{"formula": "BaHAt", "sg": "P4/nmm", "case": "(100) surface, 7.1 Å film", "xc": "HSEsol", "VBM depth below vacuum [eV]": 5.2}
{"formula": "BaAu12", "sg": "C2/m", "case": "neutral Vac(Au) (site 4 of 6), 26-atom cell", "xc": "GGA-PBEsol", "average outward displacement of the defect's nearest neighbors [angstrom]": -0.036, "maximum atomic displacement in the host lattice [angstrom]": 0.257}
{"formula": "LiPoO2Br", "sg": "P21/m", "case": "(001) surface, 14.3 Å film", "xc": "HISS", "calculated minimum direct band gap [eV]": 3.292}
{"formula": "Nb5WC2N4", "sg": "P3m1", "case": "neutral Vac(C) (next to 6 Nb), 48-atom cell", "xc": "MGGAC", "DOS within ~0.4 eV of E_F [states/eV per atom]": 0.235}
{"formula": "Sr3Si2As4", "sg": "C2/c", "case": "(001) surface plane, 9.3 Å film", "xc": "mBEEF", "EA [eV]": 2.9}
{"formula": "CsRbAuP", "sg": "P2_1/m", "case": "neutral H(i), 32-atom cell", "xc": "GGA-PBEsol", "calculated maximum gap around the Fermi energy [eV]": 0.609, "calculated energy gap between occupied and unoccupied states [eV]": 0.000}
{"formula": "Nb3W3Mo2", "sg": "Immm", "case": "(100) surface, 9.0 Å film", "xc": "r²SCAN+D3(BJ)-ATM", "E_vac − E_F [eV]": 4.6}
{"formula": "UPt2Sn", "sg": "P63/mmc", "case": "Ga substituting for Sn, 1 in 8", "xc": "rVV10", "remark": "doubtful", "substitution energy [eV]": 0.0}
{"formula": "Ti7Cr6", "sg": "R-3m", "case": "(10-11) surface plane, 4.1 Å film", "xc": "LDA", "E_vac − E_F [eV]": 3.4}
{"formula": "Sc5Sb4Se", "sg": "Immm", "case": "(010) surface plane, 8.6 Å film", "xc": "LDA", "remark": "doubtful: it includes the strain energy of another functional's geometry", "surface formation energy [J/m²]": 0.7}
{"formula": "Ta14AuS2", "sg": "R-3", "case": "Te(S), 1 in 4", "xc": "OFR2", "DOS within ~0.4 eV of E_F [states/eV per atom]": 0.674}
{"formula": "D022 Pd3In", "case": "Mg(In), 1 in 8", "xc": "PET-MAD-S 1.6 (machine-learned potential)", "substitution energy [eV]": 0.2}
{"formula": "CuFeCoGe2", "sg": "Pmma", "xc": "GGA-PBEsol", "heat of formation [eV per atom]": -0.2}
{"formula": "tavorite-type LiPVO4F", "case": "Mo(V) (site 1 of 2), 25% Mo", "xc": "HSE12s", "calculated maximum gap around the Fermi energy [eV]": 2.994, "calculated energy gap between occupied and unoccupied states [eV]": 2.994, "M_tot per cell [μB]": 9}
{"formula": "CoGa2Al6", "sg": "P-62m", "case": "(10-10) surface plane, 5.9 Å film", "xc": "HSE", "remark": "doubtful", "E_vac − E_F [eV]": 4.4}
{"formula": "CrMnRuSb", "sg": "F-43m", "case": "neutral Mn(Sb), 32-atom cell, from the pure elements", "xc": "rMS-RPBEl", "remark": "doubtful: it includes the strain energy of another functional's geometry", "defect formation energy [eV]": 0.8}
{"formula": "Ta2AuAl", "sg": "P4/mmm", "case": "(110) surface plane, 4.0 Å film", "xc": "BEEF-vdW", "DOS within ~0.2 eV of E_F [states/eV per atom]": 0.793}
{"formula": "NaScAg2Cl6", "sg": "R3", "case": "Hg(Ag) (site 2 of 2), 1 in 8", "xc": "PET-OMat-S+D3(BJ) (machine-learned potential)", "substitution energy [eV]": 0.7}
{"formula": "FrAsSe3", "sg": "P2_1", "xc": "r²SCAN", "shortest interatomic distance [angstrom]": 2.274}
{"formula": "MgHfPtPd", "sg": "F-43m", "xc": "HSE", "remark": "doubtful: it includes the strain energy of another functional's geometry", "heat of formation [eV per atom]": -1.0}
{"formula": "SrYAgSTe2", "sg": "Cmcm", "xc": "r²SCAN", "CBM effective mass [m0]": 0.51}
{"formula": "TlCdSbBr6", "sg": "P312", "case": "(11-20) surface plane, 14.3 Å film", "xc": "GGA-PBEsol", "VBM depth below vacuum [eV]": 6.5}
{"formula": "Ti4BiN2S", "sg": "P-6m2", "xc": "r²SCAN", "atomic volume [Å^3/atom]": 14}
{"formula": "NaAgZnSnS4", "sg": "I-4", "xc": "GGA-PBEsol", "crystallographic density D_x [g/cm³]": 3.964, "mean NN distance [angstrom]": 2.414, "a-axis length [angstrom]": 5.433, "unit-cell edge length c [angstrom]": 12.58, "mean Ag–neighbor distance (4 nearest neighbors) [angstrom]": 2.528, "mean Na–neighbor distance (4 nearest neighbors) [angstrom]": 2.661}
{"formula": "Zr2PdNi3In2", "sg": "P-4m2", "case": "Ti substituting for Zr, 1 in 8", "xc": "N12", "remark": "doubtful: it includes the strain energy of another functional's geometry", "substitution energy [eV]": 0.4}
{"formula": "Hf2TlC", "sg": "P63/mmc", "xc": "PET-OMAD-S (machine-learned potential)", "heat of formation [eV per atom]": -0.7}
{"formula": "MoRu6", "case": "thin (001)-oriented layer, about 12 Å thick ({210} on the underlying cubic axes), with Ni for the outermost Ru", "xc": "HISS", "calculated energy gap [eV]": 0.0}
{"formula": "4Ha-TaSe2", "case": "Cl(Se) (site 1 of 4), 1 in 24", "xc": "optB88-vdW", "DOS within ~0.4 eV of E_F [states/eV per atom]": 0.651}
{"formula": "Zr3NbTi2Ge4", "sg": "Amm2", "xc": "r²SCAN", "crystallographic density D_x [g/cm³]": 6.985, "mean NN distance [angstrom]": 2.645, "a-axis length [angstrom]": 3.729, "b lattice parameter [angstrom]": 9.832, "unit-cell edge length c [angstrom]": 9.763, "mean Zr–neighbor distance (6 nearest neighbors) [angstrom]": 2.786}
{"formula": "Zr3CoNi2Al3", "sg": "P-62m", "xc": "GGA-PBEsol", "remark": "without LO-TO splitting", "highest optical phonon frequency at Γ [cm^-1]": 337}
{"formula": "Ca5ZnO6", "sg": "C2/m", "case": "(010) surface plane, 10.0 Å film", "xc": "PBEsol+U", "remark": "doubtful: it includes the strain energy of another functional's geometry", "surface formation energy [J/m²]": 1.4}
{"formula": "anatase (TiO2)", "case": "Pd(Ti), 1 in 10", "xc": "r²SCAN+D3(BJ)-ATM", "substitution energy [eV]": 9.7}